Within transition-state theory on rev-vdW-DF2//r²SCAN+rVV10, the reaction Hf(MeCp)2Me(OMe) → Hf(MeCp)2(OMe)* + Me* (Hf(MeCp)2Me(OMe) = methoxo(methyl)bis(methylcyclopentadienyl)hafnium) at a full inhibitor layer of 3-hexyne (bound by hexyne → C6H9* + ½ H2; 2.7 per nm²) on bare Cu(111) (1.48 nm² cell, gas at 10 Pa) (remark: not checked against measurements; an unconfirmed saddle; the inhibitors move aside, over an unknown barrier; with estimated vibrations) is found to have an Arrhenius E_a of the reaction from the adsorbed state at 250 °C of 2.67 eV, a log10 of the forward rate constant from the adsorbed state (s⁻¹) at 250 °C of -14.2 and a log10 of the probability of reaction per gas-surface collision at 250 °C of -28.6. Bis(ethylcyclopentadienyl)ruthenium adsorbed on amorphous Si3N4 with 4.3 NH2 and 4.3 NH per nm² (1.16 nm² cell) was studied in optB88-vdW//r²SCAN+rVV10 (remark: not checked against measurements; crowded by its periodic images; one patch of a glass that a learned potential made; the slab has a lower form), where its molecular adsorption energy (negative if bound) equals -1.08 eV. Bi on Zr's site in ZrO2 (space group Pca21) was studied in G0W0 from r²SCAN + r²SCAN relaxation energies (remark: spin-orbit coupling matters here, and is left out; the host's gap may be too narrow; not converged with the cell's size; not checked against measurements), where its trap level E_t − E_v (−/+) equals 1.86 eV. The reaction Mo(CO)6 → Mo(CO)5* + CO at a full inhibitor layer of trimethoxy(phenyl)silane (bound by SiPh(OMe)3 + H* → SiC8H11O2* + CH4O; 2.1 per nm²) on a-SiO₂ with a surface OH coverage of 4.1 per nm² (in-plane cell area 1.45 nm²) was studied in HSE06-D3(BJ)//r²SCAN+rVV10 (remark: not checked against measurements; from a constrained structure, not a true saddle; one patch of a glass that a learned potential made; the slab has a lower form), where its E_TS relative to the separated reactants equals 1.39 eV, its barrier height measured from the adsorbed state equals 2.08 eV and its shift of the transition-state energy by the inhibitor, inhibited less uninhibited surface, each at its best site equals 1.14 eV. Within optB88-vdW//rev-vdW-DF2, CH₂CHCH(ads) → CHCHCH(ads) + H(ads) on the Ni(111) surface (remark: not checked against measurements) is found to have a surface reaction energy ΔE, each adsorbate in its own cell of -0.11 eV. a (112̄0)-cut slab of B4 (wurtzite, P63mc) AlN with 12 cationic layers and vacuum on both sides (clean surface) was studied in r²SCAN+rVV10 (remark: not checked against measurements), where its fraction of the bulk polar displacement present at the slab centre, along the bulk polar direction equals 100 %, its magnitude of the in-plane cation–anion polar displacement at the film center equals 0.588 Å and its unsigned cation–anion polar displacement along the film normal at mid-thickness equals 0.000 Å. the reaction Al(N(CH3)2)(CH3)2* → Al(N(CH3)2)(CH3)* + CH3* on Al/Sc-terminated Al3Sc(111) was studied in harmonic transition-state theory on r²SCAN+rVV10//rev-vdW-DF2 (remark: the same calculation in rev-vdW-DF2 missed its lab check on barriers), where its log10 of the rate constant of the forward reaction in s⁻¹ at 200 °C equals 7.6, its log10 of the rate constant of the forward reaction in s⁻¹ at 300 °C equals 8.6, its log10 of the rate constant of the forward reaction in s⁻¹ at 400 °C equals 9.2, its lg(k_rev/s⁻¹) at 300 °C, site-normalised, unit coverages equals 6.4 and its log10 of the reaction probability per gas-surface collision at 300 °C equals 0.0. A C atom (in C3H7ClSi; bonded to 3 H and C) of reacted Si(nPr)Cl3 (split into C3H7ClSi (on O and Ru) and 2 × Cl (on Ru)) on 0.25 ML O(hcp)/Ru(0001)-(2×2) (surface coverage 0.99 nm⁻²) was studied in r²SCAN ΔSCF on r²SCAN+rVV10 geometries (remark: its lab check passed, but had no case like this; other products may be lower; the hole is probably overscreened in this small cell; a charge-transfer final state, so the main line may lie higher), where its C 1s binding energy (referenced to the Fermi level, calibrated to one measured line) equals 284.58 eV. Within r²SCAN ΔSCF on r²SCAN+rVV10 geometries, an O atom (in C5MoO5; bonded to C; one of 5 alike) of reacted Mo(CO)6 (split into C5MoO5 (on Ni and Si) and CO (on Ni)) on bare (010) surface of NiSi (space group Pnma, b < a and b < c) (surface coverage 0.89 nm⁻²) (remark: not checked against measurements; the thin slab distorts; the surface is metastable, as it has a lower form; other products may be lower) is found to have an initial-state part of the O 1s shift (relative to O bonded to C in gaseous hexacarbonylmolybdenum, after adding the adsorbate-free surface's work function) of -0.11 eV. Within LAK on r²SCAN geometries, an O atom (bonded to 3 In; 3.71 Å from the defect) at interstitial H (charge -1; as a hydroxyl; nearest metals In at 2.7 Å, In at 2.7 Å, In at 2.7 Å, In at 2.8 Å and In at 2.9 Å) in indium gallium oxide (amorphous, 3 In per 1 Ga) (remark: such values missed their lab check; a learned potential made the glass; it may ionize in a larger cell; metals trap two of the electrons, and in HSE06 such forms are almost never as stable as charge +1) is found to have a ¹⁷O quadrupole coupling C_Q (eQV_zz/h) of 4.39 MHz. wurtzite Al0.67Sc0.33N with Lu on 16.7% of the cation sites (stress-free, one quasi-random Al24Sc16Lu8N48 cell, single domain) was studied in HSE06 (remark: the same calculation in r2SCAN+rVV10 missed its lab check), where its piezoelectric charge constant d33 equals 51.4 pm/V, its piezoelectric charge constant d31 equals -18.4 pm/V, its piezoelectric charge constant d15 equals -1.7 pm/V and its effective piezoelectric coefficient d33,f of a clamped film along c equals 19.87 pm/V. Within PBE0-D3(BJ), the gas-phase reaction Zr(CH2Ph)(NMe2)3 → Zr(NMe2)3 + CH2Ph (remark: not checked against measurements) is found to have an enthalpy of bond dissociation at 298 K of 267.3 kJ mol⁻¹ and a ΔrS(298 K, 1 bar) of 190 J/(mol K). The band of the Si-C stretch of CH3 bonded to Si (mixed with the wag of SiH2 bonded to C and Ge; one mode per cell) at the reacting site after the step SiH3CH3(g) → SiH2CH3* + H* (at neighbouring atoms of two dimers in one row (bare Si and bare Ge)) on bare Si(001)-2×1 (2.4 nm² per periodic cell) was studied in PBEsol (remark: not checked against measurements; the product may have lower forms), where its IR intensity per cell with the field normal to the surface equals 5.9 km/mol. the gas-phase reaction CuCp2 + H2O → CuCp(OH) + CpH was studied in transition-state theory on PBE0-D3(BJ) (remark: not checked against measurements; the saddle lies below the separated products; the barrier from the reactants' complex may be much higher), where its log10 of the pseudo-first-order rate constant in s⁻¹ at 100 Pa of co-reactant and 200 °C equals -2.4, its log10 of the pseudo-first-order rate constant in s⁻¹ at 100 Pa of co-reactant and 300 °C equals -1.6 and its log10 of the pseudo-first-order rate constant in s⁻¹ at 100 Pa of co-reactant and 400 °C equals -1.0. Within PBEsol + defect scattering theory, C at an interstitial site in orthorhombic TiSi₂ (space group No. 70) (a < b < c) (remark: not checked against measurements) is found to have a direction-averaged residual resistivity per atomic percent in the dilute limit of 14.7 μΩ cm per at.%. Ruddlesden-Popper-type Ba₃Ti₂O₇ (epitaxial (001) film, -2% in-plane biaxial strain, I4/mmm symmetry) was studied in r²SCAN+rVV10 (remark: not checked against measurements), where its deformation energy vs. the unstressed lattice equals 89.7 meV per formula unit and its average biaxial stress (+ tensile, − compressive) equals -4.8 GPa.